Mo3WS8 in Imm2, +1.5% uniaxial strain along [001], other dimensions held by GFN1-xTB (tight binding) -> computed band gap 1.36 eV
Sn2GeSi3N8 in Pm, No. 6, +2.25% shear, axes [010] and [100] by HSE06@PBE -> computed band gap 3.17 eV
NbReS2Se2 in P-6m2, +3% biaxial strain in the (0001) plane, other dimensions held by LDA -> computed band gap 0.00 eV
Cd2PbO4 in Pbam, No. 55 by PBE -> computed band gap 0.00 eV; vs experiment: Cd2PbO4 (amorphous): optical gap 1.8 eV
Zn2SSe in I2_12_12_1, No. 24 by HSE06@PBE -> computed band gap 2.79 eV
GeBiSbSe4 in R3m, No. 160 by LDA -> computed band gap 0.27 eV
MoSeTe, 2D sheet, both in-plane lattice constants changed by +1% by HSE06 -> computed band gap 1.70 eV
GePb3 in P-4m2, No. 115, under 2 GPa pressure by SCAN -> computed band gap 0.00 eV
zinc-blende cadmium selenide by PBEsol -> computed band gap 0.47 eV; vs experiment: band gap 1.7 eV (zincblende, 300 K)
Ga2AlPAs2 in I-4m2, -3.6% biaxial strain in the (100) plane by GW (G₀W₀@PBE) -> computed band gap 1.22 eV
Pb2SSe, sheet by PBE0@PBE -> computed band gap 2.32 eV
wurtzite lithium bromide by GW (G₀W₀@PBE) -> computed band gap 7.27 eV; vs experiment: LiBr (Fm-3m): band gap 7.9 eV